Sn3CoFe2 in Cmmm / r2SCAN (remark: 37% if the elements aren't told apart) / area fraction of the dominant facet family in the Wulff shape 26 %
Ga24SnSi5O48 in P2/m, (101) surface / r2SCAN / valence band maximum below the vacuum level 8.14 eV
Ta5Ge3B in P63/mcm / r2SCAN+rVV10 / volumetric mass density 13.92 g/cm3 / energy relative to competing phases 9 meV atom⁻¹ / atomisation energy per atom 7.21 eV per atom / density of states at the Fermi level 0.42 per eV per atom
N15S16F48P in Cm / HSE06+D3 / net magnetization 0.00 Bohr magnetons per atom
Ba3PbTe4 in Pmmm / r2SCAN+rVV10 / mean atomic volume 41.0 Å³ per atom
CdMg2Se3 in Cc / r2SCAN+rVV10, averaged at 300 K / ⟨m_h*⟩ 1.16 m0
Ag3HfTe4 in P-43m / r2SCAN / bulk modulus B_0 15 GPa
Ba2CsAs5 in Cmc2_1, H_i center / the study of a defect in DD-RSH-CAM (with r2SCAN+rVV10's lattice and size correction) / DD-RSH-CAM donor ionization energy 0.69 eV / defect acceptor level above the VBM (DD-RSH-CAM) 0.41 eV / distance of the deepest charge transition level from the closer band edge, calculated with DD-RSH-CAM 0.41 eV / DD-RSH-CAM formation energy of H_i⁺ at the VBM referenced to H2 gas 0.98 eV
Th4GeAs3 in Pm-3m / r2SCAN / mean atomic volume 27.4 Å³ per atom
WC-type ZrSe(11-20) surface in P-6m2 / PBEsol / surface energy σ 1.69 J m-2
Ta4Cu2O11 in C2/c / r2SCAN / volumetric mass density 8.18 g/cm3 / energy relative to competing phases 34 meV atom⁻¹ / atomisation energy per atom 6.77 eV per atom
K2PtC6N6 in P-31m / HSE06 / calculated E_g^dir 7.32 eV / bandgap calculated with spin–orbit coupling (SOC) 7.22 eV